Computed values

Q: What does PBE give for Cu3VSe2S2 (Cmm2, orthorhombic)?
A: The volume per atom is 21.2 Å^3/atom.

Q: What does PBE give for a (100)-oriented LaCoSi surface (P4/nmm, tetragonal) (4.1 Å thick)?
A: The magnetic moment is 0.00 μB/atom.

When InSb (zincblende, F-43m) is measured, the electron affinity is 4.59 eV (298 K).
Q: What does PBEsol+D3(BJ) give for a (10-10)-oriented wurtzite InSb surface (16.1 Å thick)?
A: The conduction band minimum below the vacuum level is 4.15 eV.

Task: estimate the PBE+D3(BJ) result for a sheet of beta-InSe (P63/mmc) (1 layer).
Answer: heat of formation -0.42 eV/atom

Q: What does PBE give for the (010) surface of LaYO3 (P21/m) (5.7 Å film)?
A: The valence band maximum below the vacuum level is 3.87 eV.

Q: What does PBE give for a (11-20)-oriented In3P2As surface (P3m1, trigonal) (6.3 Å thick) (remark: doubtful: it includes the strain energy of another functional's geometry)?
A: The E_surf is 0.56 J/m².

Task: estimate the PBE result for a sheet of GeBiSbSe4 (remark: doubtful).
Answer: valence band maximum below the vacuum level 5.59 eV

Task: estimate the LDA result for the (110) surface of Li2AuGa (F-43m) (6.5 Å film).
Answer: E_vac − E_F 3.68 eV

Task: estimate the PBEsol result for a neutral Fe self-interstitial (Fe_i) in KFe2S3 (Cmcm, orthorhombic) (cell size N_atoms = 24) (remark: doubtful).
Answer: average DOS within approximately ±0.4 eV of the Fermi level 0.655 states/eV per atom, spin polarization near E_F -14.79 %, total magnetic moment per cell 2.66 μ_B and largest on-site spin moment 1.612 μ_B

Q: What does GFN1-xTB (tight binding) give for ordered AlAs0.5P0.5 (P-4m2, tetragonal)?
A: The volume per atom is 21.4 Å^3/atom.

Task: estimate the PBEsol result for a neutral Al-site vacancy (V_Al) in P-Ti3AlC (cell size N_atoms = 35).
Answer: average DOS within approximately ±0.4 eV of the Fermi level 0.722 states/eV per atom

Q: What does PBEsol give for the (11-20) surface of CdHgS2 (R3m) (4.1 Å film)?
A: The conduction band minimum below the vacuum level is 4.13 eV.

Q: What does SevenNet-0 (machine-learned potential) give for ordered Sn0.5Si0.5O2 (P2, monoclinic)?
A: The heat of formation is -2.08 eV/atom.

Task: estimate the r2SCAN result for the (11-20) surface of TlYS2 (R-3m) (4.0 Å film).
Answer: calculated bandgap 2.90 eV

Task: estimate the revPBE result for a (100)-oriented PdAg3 surface (I4/mmm, tetragonal) (6.2 Å thick).
Answer: average DOS within approximately ±0.2 eV of the Fermi level 0.299 states/eV per atom

Q: What does AM05 give for a S atom occupying an I lattice site (S_I) in KIF4 (Fmmm, orthorhombic) (1 of 4 replaced)?
A: The total magnetic moment per cell is 1 μ_B and the largest on-site spin moment is 0.424 μ_B.

Task: estimate the PET-OMat-S (machine-learned potential) result for AgCuAu2Sn2 (Cmcm, orthorhombic).
Answer: heat of formation -0.10 eV/atom

Q: What does r2SCAN+D3(BJ) give for the (110) surface of AlN (F-43m) (12.4 Å film) (remark: doubtful: it includes the strain energy of another functional's geometry)?
A: The E_surf is 2.80 J/m².

Task: estimate the WC result for a (111)-oriented Sn surface (Fm-3m, cubic) (11.2 Å thick).
Answer: average DOS within approximately ±0.2 eV of the Fermi level 0.554 states/eV per atom

Q: What does PBEsol give for a (11-20)-oriented HgMg3S2Se2 surface (P3m1, trigonal) (4.1 Å thick)?
A: The valence band maximum below the vacuum level is 6.07 eV.

Q: What does r2SCAN+rVV10 give for a Ta atom occupying a Hf lattice site (Ta_Hf) (site 1 of 3) in Hf5Al2C3 (R-3m, rhombohedral) (20% Ta doping)?
A: The average DOS within approximately ±0.4 eV of the Fermi level is 0.291 states/eV per atom.

Task: estimate the PBE result for the (111) surface of AuBi2 (Fm-3m) (4.1 Å film).
Answer: average nearest-neighbor distance ⟨d_NN⟩ 3.006 angstrom, distance between the top and bottom atomic planes of the slab 1.649 angstrom and smallest interatomic separation 3.006 angstrom

Task: estimate the BLYP result for CsRbPtI6 (F-43m) (remark: doubtful).
Answer: harmonic average of the effective mass of holes over crystal directions 0.963 m_e

Q: What does PBE+D3(BJ) give for the (010) surface of InTe (C2/m) (8.9 Å film)?
A: The conduction band minimum below the vacuum level is 4.40 eV.

Task: estimate the TPSS result for a neutral Sc self-interstitial (Sc_i) in CdScInO4 (R3m, rhombohedral) (cell size N_atoms = 28).
Answer: calculated largest E_g near the Fermi energy 1.505 eV and calculated energy gap between occupied and unoccupied states 0.000 eV

Q: What does PBEsol give for Th2Ag (I4/mcm, tetragonal)?
A: The bulk modulus K is 82 GPa.

Q: What does HSE06 give for Cs2PbO3 (Cmcm, orthorhombic)?
A: The calculated largest E_g near the Fermi energy is 2.932 eV and the calculated energy gap between occupied and unoccupied states is 2.932 eV.

Task: estimate the PBEsol result for kesterite Cu2ZnSiSe4.
Answer: cell length a 5.527 angstrom and lattice constant c 10.90 angstrom

Task: estimate the PBE result for TaNbSb2 (Imm2) (remark: doubtful: it includes the strain energy of another functional's geometry).
Answer: heat of formation 0.03 eV/atom

Q: What does rSCAN give for neutral antisite Mo on the Ta sublattice (Mo_Ta) (next to 6 N) in TaMoCN (P-6m2, hexagonal) (cell size N_atoms = 32)?
A: The average DOS within approximately ±0.4 eV of the Fermi level is 0.387 states/eV per atom.

Q: What does PBE0@PBE give for a (100)-oriented K2PtH4 surface (I4/mmm, tetragonal) (8.5 Å thick)?
A: The calculated minimum direct band gap is 4.758 eV.

Task: estimate the PBEsol result for neutral antisite S on the Se sublattice (S_Se) in ordered CdS0.5Se0.5 (P-4m2, tetragonal) (32-atom simulation cell, with respect to the elemental phases) (remark: doubtful: it includes the strain energy of another functional's geometry).
Answer: defect formation energy -0.07 eV